DFT results

wurtzite AlN (P63mc), Ti on Al's site next to Zr on Al's site, charge +1, spin 1/2, about Cs symmetry, nucleus: N with 3 Al at 1.88 to 1.93 Å, 1 Ti at 2.05 Å and 1 Zr at 2.87 Å, 2.05 Å from the atom with the most spin; PBEsol on HSE06 geometries; isotropic ¹⁴N hyperfine coupling a: -2.65 MHz; axial ¹⁴N hyperfine coupling b (A∥ = a + 2b): 1.77 MHz; quadrupole coupling eQVzz/h of ¹⁴N: -0.51 MHz; net spin on the atom (in its Voronoi cell): 0.044 electrons